Calculated properties

crystal  space group  system  functional  remark  result
Ge  -  Au interstitial defect (Au_i)  r2SCAN  the guest may have taken a host atom's site  Bader charge of the Au atom (defect charge -1) -0.73 e
zinc-blende InP  F-43m  interstitial Au  r2SCAN+rVV10  -  Bader charge of the Au atom (defect charge +1) -0.27 e
GaN  -  Au interstitial defect (Au_i)  r2SCAN  -  Bader charge of the Au atom (defect charge +1) 0.09 e; Bader charge of the Au atom (defect charge 0) 0.04 e
HfO2  Pca21, orthorhombic  Au interstitial defect (Au_i)  r2SCAN  the guest may have taken a host atom's site; this charge state isn't settled  Bader charge of the Au atom (defect charge -3) -1.02 e
sinoite (Si2ON2)  -  Au on the Si site (AuSi)  r2SCAN  -  Bader charge of the Au atom (defect charge +2) 1.19 e; Bader charge of the Au atom (defect charge 0) 1.06 e; Bader charge of the Au atom (defect charge -1) 0.93 e; Bader charge of the Au atom (defect charge -2) 0.66 e; Bader charge of the Au atom (defect charge -3) 0.21 e; Bader charge of the Au atom (defect charge -5) -0.61 e
ZnO  -  Au on the Zn site (AuZn)  r2SCAN  -  Bader charge of the Au atom (defect charge +1) 0.86 e; Bader charge of the Au atom (defect charge 0) 0.65 e; Bader charge of the Au atom (defect charge -1) 0.38 e
zinc-blende GeSi  F-43m  Au on Ge's site  r2SCAN  -  Bader charge of the Au atom (defect charge 0) -1.26 e; Bader charge of the Au atom (defect charge -1) -1.50 e; Bader charge of the Au atom (defect charge -2) -1.59 e
monoclinic ZrO2  P21/c, monoclinic  Au on the Zr site (AuZr)  r2SCAN  -  Bader charge of the Au atom (defect charge +1) 1.71 e; Bader charge of the Au atom (defect charge -1) 1.24 e; Bader charge of the Au atom (defect charge -2) 0.93 e; Bader charge of the Au atom (defect charge -3) 0.41 e
GeSi3  P-4m2, tetragonal  Au on the Si site (AuSi), an ordered alloy, on the 2g site with 2 Si + 2 Ge neighbours at a mean 2.38 Å  r2SCAN  may be far off, from a poor partition  Bader charge of the Au atom (defect charge +1) -0.89 e; Bader charge of the Au atom (defect charge 0) -0.99 e; Bader charge of the Au atom (defect charge -1) -1.03 e
an adatom of Au on free-standing monolayer PdSe2 (pentagonal)  -  -  HSE06  such sites, shapes and spins missed their lab check  Bader charge of the Au atom (charge 0) 0.03 e; net spin moment (charge -1) 0.0 μB; distance from the Au atom to its nearest neighbour, Se (charge -1) 2.39 Å; Bader charge of the Au atom (charge -1) -0.03 e
β-Ga2O3  C2/m  Au on Ga's site, on the 4i site with 6 O neighbours at a mean 2.00 Å  r2SCAN  -  Bader charge of the Au atom (defect charge +2) 1.75 e; Bader charge of the Au atom (defect charge +1) 1.50 e; Bader charge of the Au atom (defect charge -1) 0.91 e; Bader charge of the Au atom (defect charge -2) 0.42 e
InAs  -  Au interstitial defect (Au_i)  r2SCAN+rVV10  -  Bader charge of the Au atom (defect charge +1) -0.34 e
CuAu-ordered AlGaAs2  -  Au interstitial defect (Au_i), an ordered alloy  r2SCAN  -  Bader charge of the Au atom (defect charge +1) -0.48 e; Bader charge of the Au atom (defect charge -1) -0.37 e
GaAs  -  Au interstitial defect (Au_i)  r2SCAN  -  Bader charge of the Au atom (defect charge +1) -0.35 e; Bader charge of the Au atom (defect charge -1) -0.38 e
tungstenite (WS2)  P63/mmc, hexagonal  Au on the W site (AuW)  r2SCAN+rVV10  this charge state isn't settled  Bader charge of the Au atom (defect charge -2) 0.25 e